First-principles data

Q: What does transition-state theory on ωB97M-V//r²SCAN+rVV10 give for the etch step (*O)3Si(OH) + HCl(g) → (*O)3SiCl + H2O(g) (HCl replacing OH) on amorphous SiO2 (4.1 OH/nm²) (Si site with initial Si–O bond lengths of 1.60, 1.63, 1.64 and 1.64 Å, cell area 1.45 nm²) (remark: r2SCAN+rVV10 missed its lab check on barriers; one patch of a glass that a learned potential made; one site of one small amorphous model; the surface is metastable, as it has a lower form)?
A: The log10 of the rate per vacant site in s⁻¹ for barrier crossing from the gas phase, 1 Torr and 25 °C is -13.3, the log10 of the rate per vacant site in s⁻¹ for barrier crossing from the gas phase, 1 Torr and 250 °C is -6.6, the log10 of the rate per vacant site in s⁻¹ for barrier crossing from the gas phase, 1 Torr and 600 °C is -3.1, the log10 of the rate constant (s⁻¹) from the adsorbed state at 25 °C is -8.3, the log10 of the rate constant (s⁻¹) from the adsorbed state at 250 °C is 0.4 and the log10 of the rate constant (s⁻¹) from the adsorbed state at 600 °C is 5.0.

Task: estimate the transition-state theory on RPBE//r²SCAN+rVV10 result for the reaction SiH3CH3(g) → SiH2CH3* + H* (dissociative adsorption) at the two atoms of one dimer (bare Si and bare Si) on clean Si(001)-(2×1) under −3.0% biaxial strain (cell cross-section 2.22 nm² parallel to the surface) (remark: r2SCAN+rVV10 missed its lab check on barriers).
Answer: log₁₀ of the rate of crossing the barrier from the gas, per free site, in s⁻¹, at p = 1 Torr and T = 400 °C -1.1, log₁₀ of the rate of crossing the barrier from the gas, per free site, in s⁻¹, at p = 1 Torr and T = 600 °C -0.4, log₁₀ of the rate of crossing the barrier from the gas, per free site, in s⁻¹, at p = 1 Torr and T = 800 °C 0.1 and log₁₀ of the rate of crossing the barrier from the gas, per free site, in s⁻¹, at p = 1 Torr and T = 1000 °C 0.5

Task: estimate the transition-state theory on HSE06-D3(BJ)//r²SCAN+rVV10 result for the reaction SiH2Cl2(g) → SiHCl2* + H* (dissociative adsorption; SiHCl2 goes to the Ge atom and H to the Si atom) at two bonded surface atoms (bare Si and bare Ge) on otherwise H-terminated Si(110) (cell cross-section 1.25 nm² parallel to the surface) (remark: r2SCAN+rVV10 missed its lab check on barriers).
Answer: log₁₀ of the rate of crossing the barrier from the gas, per free site, in s⁻¹, at p = 1 Torr and T = 400 °C 1.5, log₁₀ of the rate of crossing the barrier from the gas, per free site, in s⁻¹, at p = 1 Torr and T = 600 °C 1.5, log₁₀ of the rate of crossing the barrier from the gas, per free site, in s⁻¹, at p = 1 Torr and T = 800 °C 1.4, log₁₀ of the rate of crossing the barrier from the gas, per free site, in s⁻¹, at p = 1 Torr and T = 1000 °C 1.5, log10 of the rate constant in s⁻¹ from the adsorbed state at 400 °C 8.5 and log10 of the rate constant in s⁻¹ from the adsorbed state at 600 °C 9.2

Q: What does transition-state theory on HSE06-D3(BJ)//r²SCAN+rVV10 with a CCSD(T) cluster correction give for the reaction PH3(g) → PH2* + H* (dissociative adsorption) at two bonded surface atoms (bare Ge and bare Ge) on otherwise H-terminated Ge(110) (cell cross-section 1.36 nm² parallel to the surface) (remark: r2SCAN+rVV10 missed its lab check on barriers)?
A: The log₁₀ of the rate of crossing the barrier from the gas, per free site, in s⁻¹, at p = 1 Torr and T = 300 °C is 0.7, the log₁₀ of the rate of crossing the barrier from the gas, per free site, in s⁻¹, at p = 1 Torr and T = 400 °C is 0.9, the log₁₀ of the rate of crossing the barrier from the gas, per free site, in s⁻¹, at p = 1 Torr and T = 500 °C is 1.1, the log10 of the rate constant in s⁻¹ from the adsorbed state at 300 °C is 3.8, the log10 of the rate constant in s⁻¹ from the adsorbed state at 400 °C is 5.1 and the log10 of the rate constant in s⁻¹ from the adsorbed state at 500 °C is 6.0.